First-principles data

rev-vdW-DF2//r2SCAN+rVV10 gives tetrakis(ethylmethylamido)hafnium adsorbed on a full inhibitor layer of acetic acid (bound by AcOH → C2H3O2* + ½ H2; 6.7 per nm²) on clean Cu(111) (slab cell with a surface area of 1.48 nm²) (remark: not checked against measurements) an E$_{ads}$ of the molecule (negative = bound) of -0.50 eV. rev-vdW-DF2//r2SCAN+rVV10 gives MoO2Cl2 adsorbed on a full inhibitor layer of (dimethylamino)trimethylsilane (bound by SiMe3(NMe2) + H* → SiC3H9* + C2H7N; 0.7 per nm²) on amorphous SiO$_2$ with a methylated surface, used as a model of SiOCH, having 2.8 Si-CH$_3$ and 1.4 OH per square nanometer (slab cell with a surface area of 1.45 nm²) (remark: not checked against measurements; one patch of a glass that a learned potential made; the slab may have a lower form) an E$_{ads}$ of the molecule (negative = bound) of -0.42 eV. rev-vdW-DF2//r2SCAN+rVV10 predicts that MoO2Br2 adsorbed on a full inhibitor layer of acetylacetone (enol) (bound by Hacac → C5H7O2* + ½ H2; 3.4 per nm²) on clean TiN (100) facet (slab cell with a surface area of 1.78 nm²) (remark: not checked against measurements; its electronic state is in doubt; the adsorbed precursor is ionized, so this holds only at about one per cell) has an E$_{ads}$ of the molecule (negative = bound) of -0.92 eV. rev-vdW-DF2//r2SCAN+rVV10 gives MoO2Br2 adsorbed on a full inhibitor layer of aniline (bound by aniline + OH* → C6H6N* + H2O; 4.5 per nm²) on non-crystalline Al$_2$O$_3$ with 7.2 surface OH groups per square nanometer (slab cell with a surface area of 1.11 nm²) (remark: not checked against measurements; one patch of a glass that a learned potential made; the slab has a lower form) an E$_{ads}$ of the molecule (negative = bound) of -0.27 eV. rev-vdW-DF2//r2SCAN+rVV10 gives tetrakis(dimethylamido)molybdenum adsorbed on a full inhibitor layer of aniline (bound by aniline → C6H6N* + ½ H2; 2.0 per nm²) on clean W(110) (slab cell with a surface area of 1.48 nm²) (remark: not checked against measurements) an E$_{ads}$ of the molecule (negative = bound) of -0.83 eV. r2SCAN+rVV10 gives 1-octanethiol adsorbed on clean Mo(110) (slab cell with a surface area of 1.54 nm²) an E$_{ads}$ of the molecule (negative = bound) of -2.55 eV. rev-vdW-DF2//r2SCAN+rVV10 gives butanethiol adsorbed on monoclinic HfO$_2$($\bar{1}$11) chlorinated to 2.3 Cl/nm² at terminal sites and 6.9 Cl/nm² at bridging sites (slab cell with a surface area of 1.31 nm²) (remark: not checked against measurements; includes the strain of a crowded layer) an E$_{ads}$ of the molecule (negative = bound) of -0.48 eV. rev-vdW-DF2//r2SCAN+rVV10 predicts that tricarbonyl(trimethylenemethane)ruthenium adsorbed on a full inhibitor layer of butylamine (bound by BuNH2 → C4H10N* + ½ H2; 2.5 per nm²), less one molecule per cell, on clean Ru(0001) (slab cell with a surface area of 1.57 nm²) (remark: not checked against measurements) has an E$_{ads}$ of the molecule (negative = bound) of -3.39 eV. ωB97M-V//r2SCAN+rVV10 predicts that tetrakis(dimethylamido)hafnium adsorbed on a full inhibitor layer of 1,2,4-triazole (bound by triazole + NH2* → C2H2N3* + NH3; 3.4 per nm²) on amorphous Si$_3$N$_4$ with 4.3×10¹⁴ cm⁻² NH$_2$ and 4.3×10¹⁴ cm⁻² NH (slab cell with a surface area of 1.16 nm²) (remark: not checked against measurements; one patch of a glass that a learned potential made; the slab has a lower form) has an E$_{ads}$ of the molecule (negative = bound) of -1.28 eV. rev-vdW-DF2//r2SCAN+rVV10 predicts that bis(ethylcyclopentadienyl)ruthenium adsorbed on non-crystalline TiO$_2$ with 4.1 surface OH groups per square nanometer (slab cell with a surface area of 1.46 nm²) (remark: not checked against measurements; one patch of a glass that a learned potential made) has an E$_{ads}$ of the molecule (negative = bound) of -1.10 eV. optB88-vdW//r2SCAN+rVV10 gives tricarbonyl(trimethylenemethane)ruthenium adsorbed on a full inhibitor layer of (dimethylamino)trimethylsilane (bound by SiMe3(NMe2) + H* → SiC3H9* + C2H7N; 3.9 per nm²), less one molecule per cell, on non-crystalline Ta$_2$O$_5$ with 4.7 surface OH groups per square nanometer (slab cell with a surface area of 1.27 nm²) (remark: not checked against measurements; one patch of a glass that a learned potential made; the slab has a lower form) an E$_{ads}$ of the molecule (negative = bound) of -0.66 eV.